r²SCAN+rVV10 with HSE06 band edges run on cubic zinc telluride (110)/orthorhombic SrCaSi(100) heterointerface finished: barrier height for holes going from ZnTe to SrCaSi = -0.516 eV, barrier height for electrons going from SrCaSi to ZnTe = 0.676 eV
r²SCAN+rVV10 with HSE06 band edges run on Pnma CaSnO3(001) on Pm-3m BaSnO3(110) finished: barrier height for holes going from CaSnO3 to BaSnO3 = -0.0264 eV, barrier height for electrons going from BaSnO3 to CaSnO3 = 1.60 eV
r²SCAN+rVV10 run on hexagonal magnesium(0001)/tetragonal Mo5Ge3(101) interface finished: separation work = 2.22 J/m², shortest interatomic distance across the interface = 2.62 Å, ΔΦ (Mg relative to Mo5Ge3) = -0.610 eV
r2SCAN run on Cu2GaAlSe4 (copper gallium aluminum selenide) (space group No. 82) finished: ΔHf = -0.7 eV per atom
r²SCAN+rVV10 run on hexagonal tungsten carbide (10-10)/cubic lutetium oxide (110) interface (remark: this method failed a lab check: work of separation) finished: separation work = 1.50 J/m²
r2SCAN run on amorphous SiO2–HfO2 dielectric stack incorporating a layer of P–Nb–O with cation fractions of 75% P and 25% Nb (remark: a learned potential made the glass) finished: thickness added by the inserted layer = 3.74 Å, energy relative to the crystalline oxide, normalised per cation = -0.552 eV
r²SCAN+rVV10 run on tetragonal tin(110)/cubic ScPd3(100) interface, coincidence cell 2 finished: separation work = 3.03 J/m², shortest interatomic distance across the interface = 2.62 Å, ΔΦ (Sn relative to ScPd3) = -0.243 eV
r2SCAN run on MnNi3Ge2 (space group P63/mmc) finished: cell volume per atom = 12 Å3/atom
r²SCAN+rVV10 run on ruthenium dioxide (110)/ML antimonene contact (remark: the sheet didn't stay whole) finished: ideal work of separation (unrelaxed) = 1.82 J/m², equilibrium interlayer distance deq = 1.58 Å, WF of the contact = 5.48 eV, change in E_vac after adding the 2D layer = -0.929 eV
r²SCAN+rVV10 run on orthorhombic Cu2SnTe3(010)/cubic copper tantalum sulfide (110) interface finished: shortest interatomic distance across the interface = 2.31 Å, dipole-induced potential shift at the interface = 0.0833 eV
r²SCAN+rVV10 run on cubic potassium hexachloroplatinate (110)/cubic gallium arsenide (110) interface finished: separation work = 0.381 J/m², shortest interatomic distance across the interface = 2.24 Å, dipole-induced potential shift at the interface = 0.929 eV
r2SCAN run on Ni8SiP2 (space group Immm) finished: ΔHf = -0.4 eV per atom